First-principles data

P on the Si site at the Si-terminated NiSi2(111)/Si-terminated 3C-SiC(111) coincidence interface, substitutional solute on the Si sublattice at 2.6 Å from the interfacial plane, 1.13 nm² per solute, 9:13 supercell matching, rotation 13.9°, in-plane strain in SiC of 2.9% and 2.9% | r2SCAN meta-GGA (remark: not checked against measurements; an idealized interface, with no sites tried inside the SiC) | segregation energy from a substitutional site in bulk NiSi2 (negative if bound): 0.12 eV
single ZrOI2 sheet adopting the NbOI2 crystal structure, undisplaced configuration, lattice relaxed independently | DFT (PBEsol) (remark: not checked against measurements; it has no polar well) | energy relative to the polar form: 0.0 meV per 8-atom cell
bixbyite In2O3, F on the O site next to an In-site vacancy (FO–VIn), In site, CN = 6 (O), d_avg = 2.19 Å, M = 1 μB (q = +1), 0 μB (q = 0) | r2SCAN meta-GGA (remark: one charge is never the lowest (negative U)) | mass-weighted displacement ΔQ between the charge states (+1/0): 3.34 amu^½ Å | largest displacement of an atom between the charge states (+1/0): 0.13 Å
Pd_1 on Cu(100) | RPBE (remark: the same calculation in r2SCAN+rVV10 missed its lab check on barriers) | hopping diffusion barrier in the easiest direction: 0.646 eV | barrier for exchange with a surface atom: 0.833 eV
the reaction AlBr2* → AlBr* + Br* on W(110) | harmonic transition-state theory on r²SCAN+rVV10//rev-vdW-DF2 (remark: the same calculation in rev-vdW-DF2 missed its lab check on barriers; a bond is so stretched that an adsorbate may be little more than its pieces) | log10 of the forward rate constant in s⁻¹ (200 °C): 12.1 | log10 of the forward rate constant in s⁻¹ (300 °C): 12.1 | log10 of the forward rate constant in s⁻¹ (400 °C): 12.2
monoclinic HfO2 (space group P21/c), La on Hf's site next to Si on Hf's site, charge 0, spin 1/2, about C1 symmetry, nucleus: La with 7 O at 2.22 to 2.60 Å, part of the defect, 4.41 Å from the atom with the most spin | HSE06 hybrid DFT (remark: a lower, rearranged state exists) | net spin on the atom (in its Voronoi cell): 0.006 electrons | net s spin on the atom (in its PAW sphere): 0.001 electrons | net p spin on the atom (in its PAW sphere): 0.004 electrons | net f spin on the atom (in its PAW sphere): 0.001 electrons
amorphous multicomponent oxide with In, Ga and Zn cations in a mole ratio of 3:2:1, Ga atom (bonded to 4 O; 3.81 Å from the defect) at interstitial H (charge -1; as H on metal; nearest metals Zn at 1.7 Å, Zn at 1.8 Å, Ga at 3.1 Å, Zn at 3.1 Å and Ga at 3.2 Å) | LAK on r²SCAN geometries (remark: such values missed their lab check; a learned potential made the glass; usually not the lowest form at this charge; the sign means little, as η is near 1) | quadrupole coupling C_Q of ⁷¹Ga: -10.8 MHz
amorphous multicomponent oxide with In, Ga and Zn cations in a mole ratio of 2:1:2, In atom (bonded to 6 O at 2.04 to 2.33 Å), non-defective cell, melt-quench realization 5 | r²SCAN with semicore states (remark: such values missed their lab check, which had only other elements; a learned potential made the glass) | quadrupole coupling C_Q of ¹¹⁵In: 183 MHz
clean, distorted cubic TaN(100) surface, O atom (bonded to C, and to Ta of the surface) of intact adsorbed CF3COOH, surface coverage 0.65 nm⁻² | r²SCAN on r²SCAN+rVV10 geometries (remark: the thin slab distorts; the surface is metastable, as it has a lower form) | Bader charge of O (ground state): -1.16 e | Bader charge of O (with the core hole, counting its charge): -0.72 e | adsorbate's gain of Bader electrons with the core hole (which overstates the charge transfer): 0.49
O dangling bond (backed by one Si) with added H near the interface of amorphous SiO2 on monolayer MoS2, depth in a-SiO2 = 2.4 Å, relative to interface 2 | r²SCAN+rVV10 (remark: one site in one model; a lower structure may be missing; the same calculation in HSE06 missed its lab check) | binding energy (positive if bound) relative to a free H atom (charge 0 before and after): 5.44 eV | binding energy (positive if bound) relative to a free H atom (Fermi level at the VBM of monolayer MoS2): 5.44 eV | binding energy (positive if bound) relative to a free H atom (Fermi level at mid-gap of monolayer MoS2): 4.81 eV | binding energy (positive if bound) relative to a free H atom (Fermi level at the CBM of monolayer MoS2): 3.94 eV
4H-SiC, Al on the C site (AlC), C_k site, net magnetic moment 2 μB when the charge is +3 and 1 μB when it is +2 | r2SCAN meta-GGA (remark: the spin is unsure; the same atoms are lower as another defect; this method missed its lab check) | transition level above valence band (+3/+2): 0.32 eV | transition level below conduction band (+3/+2): 2.28 eV
C (space group Fd-3m), Mo on C's site, charge +2, atom: C with 3 C at 1.47 to 1.62 Å and 1 Mo at 1.81 Å, 1.8 Å from the defect | r²SCAN ΔSCF (remark: such values missed their lab check; one k-point can split like atoms by about 0.3 eV) | core-level C 1s binding-energy shift (relative to the perfect crystal): 1.11 eV | initial-state part of the C 1s shift (relative to the perfect crystal): 1.64 eV | final-state (screening) part of the C 1s shift (relative to the perfect crystal): -0.53 eV
clean Al(111) single-crystal surface, ordered monolayer of the carboxylic acid C7H5F9O2 (R-COOH → RCOO* + ½ H2, R = 1H,1H,2H,2H-perfluorohexyl), 3.63 molecules/nm², 1 per cell | rev-vdW-DF2 (remark: not checked against measurements; a thicker slab binds a little more weakly) | reaction energy per molecule (from the uncoated surface and the gas, negative if favourable): -2.22 eV | reaction energy per area (from the uncoated surface and the gas, negative if favourable): -8.1 eV/nm²
uncovered (110) face of molybdenum, band of the symmetric stretch of H bonded to Mo and Si (mixed with the antisymmetric stretch of H bonded to Mo and Si; 2 modes per cell) at the reacting site after the step SiH3(NiPr2) → SiH3* + NiPr2*, lateral cell size 1.1 nm² | r²SCAN+rVV10 (remark: such values missed their lab check in r2SCAN+rVV10; the product may have lower forms) | harmonic wavenumber of the band's lowest mode: 1529 cm-1 | harmonic wavenumber of the band's highest mode: 1539 cm-1
wurtzite GaN (space group P63mc), Mg on Ga's site next to a vacancy of N, net spin 1 μB at charge +1 and 0 μB at charge 0 | HISS (remark: one charge is never the lowest (negative U)) | mass-weighted displacement ΔQ between the charge states (+1/0): 3.67 amu^½ Å | largest displacement of an atom between the charge states (+1/0): 0.27 Å
gaseous ReF6, name: rhenium hexafluoride | binary-encounter-Bethe (BEB) theory on G0W0 levels//ωB97X-D3(BJ) (remark: not checked against measurements) | electron-impact ionization rate coefficient (Maxwellian electrons, kT = 2 eV): 3.1e-17 m³/s | electron-impact ionization rate coefficient (Maxwellian electrons, kT = 3 eV): 4.7e-16 m³/s | electron-impact ionization rate coefficient (Maxwellian electrons, kT = 5 eV): 5.4e-15 m³/s | electron-impact ionization rate coefficient (Maxwellian electrons, kT = 10 eV): 4.4e-14 m³/s
O vacancy in the near-interface region of crystalline monoclinic ZrO2(001) on amorphous SiO2, 3.5 Å into the monoclinic ZrO2 layer from interface 2, 3-fold coordinated by Zr | HSE06 hybrid DFT (remark: one site in one model; a nearby site is lower; a lower state of another sort isn't counted; this method missed its lab check) | transition level above valence band of monoclinic ZrO2 (+1/0): 4.09 eV | transition level below conduction band of monoclinic ZrO2 (+1/0): 1.11 eV | transition level above valence band of amorphous SiO2 (+1/0): 4.71 eV | transition level below conduction band of amorphous SiO2 (+1/0): 2.77 eV
titanium aluminum nitride Ti2AlN (space group #194), B interstitial defect (B(i)), lowest-energy site, B coordinated by 3 Al and 6 Ti, B from B2H6 with H2 as by-product | PBEsol on rescaled r²SCAN geometries (remark: not checked against measurements) | solution energy (without zero-point energy): 1.06 eV | solution energy (with zero-point energy from r2SCAN): 0.71 eV
zinc-blende GaAs (space group F-43m), W on Ga's site, net spin 2 μB at charge +1 and 1 μB at charge 0 | HISS (remark: the spin is unsure; such values missed their lab check) | relaxation energy (charge +1, from the geometry of charge 0): 0.08 eV | Huang Rhys factor (charge +1, from the geometry of charge 0): 3.4 | effective phonon energy (charge +1, along the +1/0 configuration coordinate): 21 meV | relaxation energy (charge 0, from the geometry of charge +1): 0.08 eV | Huang Rhys factor (charge 0, from the geometry of charge +1): 3.3 | effective phonon energy (charge 0, along the +1/0 configuration coordinate): 21 meV
LaF3(0001), ligand transfer F* + MoO2Cl2 → Cl* + MoO2FCl, which hands Cl to a top La atom (originally bonded to 9 F), lateral cell area of 1.33 nm² | r²SCAN+rVV10 | zero-point correction to the activation barrier (from the adsorbed state): 0.00 eV | zero-point correction to the transition-state energy (relative to the separated reactants): 0.03 eV | zero-point correction to the adsorption energy before reaction: 0.03 eV
zirconium nitride ZrN (space group #225), (111) facet, 15.9 Å slab with stepped termination, surface cell a = 6.49 Å, b = 6.49 Å, γ = 60°, one of its two surfaces, outermost N site | r2SCAN meta-GGA (remark: r2SCAN probably overstates the clean faces' magnetism) | Bader charge: -1.64 e | shortest N-Zr distance: 2.075 Å | atomic magnetic moment: 0.00 μB
an O vacancy near the interface of amorphous ZrO2 on amorphous Al2O3, 5.4 Å into the amorphous ZrO2 from interface 1, total charge +2, reaction: H in the O vacancy + H on a nearby anion → the vacancy + H2 | r2SCAN meta-GGA (remark: one path at one site in one model; only H's modes are counted; not checked against measurements) | zero-point correction to the forward barrier (with hydrogen): -0.147 eV | zero-point correction to the forward barrier (with deuterium): -0.104 eV | zero-point correction to the reverse barrier (with hydrogen): -0.077 eV | zero-point correction to the reverse barrier (with deuterium): -0.054 eV | zero-point correction to the reaction energy (with hydrogen): -0.070 eV | zero-point correction to the reaction energy (with deuterium): -0.050 eV
clean GaN(10-10) but for one Si atom in the closest like top site not directly bonded to the site, reaction H* + H* → H2(g) (recombinative desorption) at two bonded surface atoms (Ga-H and N-H), 1.32 nm² slab cell | r²SCAN+rVV10 | zero-point correction to the activation barrier: -0.15 eV | zero-point correction to the reaction energy (to the separated products): -0.24 eV
uncovered (111) face of iridium, N atom (bonded to 2 C and Si; one of 2 alike) of intact adsorbed SiH2(NEt2)2, surface coverage 0.63 nm⁻² | r²SCAN on r²SCAN+rVV10 geometries (remark: at best metastable, as a reacted form is lower) | Bader charge of N (ground state): -1.56 e | Bader charge of N (with the core hole, counting its charge): -1.36 e | adsorbate's gain of Bader electrons with the core hole (which overstates the charge transfer): 0.46 | range of the initial-state N 1s shifts over the like atoms (highest less lowest): 0.25 eV